{"compound": "Ca2TeF2", "space_group": "I4/mmm, #139", "method": "DFT-r2SCAN", "electron band mass [m_0]": 1.12}
{"compound": "RbKNaSb", "space_group": "P63mc, #186", "method": "DFT (LDA)", "electron band mass [m_0]": 0.12}
{"compound": "Sc2SnSeS3", "space_group": "Cm, #8", "method": "r2SCAN+SOC", "electron band mass [m_0]": 0.45}
{"compound": "ordered Mg0.5Hg0.5S", "space_group": "R3m, #160", "method": "r2SCAN+rVV10", "electron band mass [m_0]": 0.14}